cubic CoSi₂ (Fm3̄m), cleavage fracture on a (111) plane decorated with In_Si substitutional defects, fluorite-type structure, 2.05 In per nm² or 1 per 4 primitive cells of the plane, neutral cell, cut between atomic planes 1.53 Å apart, with Si outermost on both sides / r²SCAN (remark: not checked against measurements) / change in relaxed work of separation per In atom (bulk-to-surface segregation energy, negative if embrittling) -1.71 eV / relative change in relaxed work of separation with respect to the pure crystal -16.7 % / relaxed work of separation W_sep (both surfaces combined) 2.80 J/m2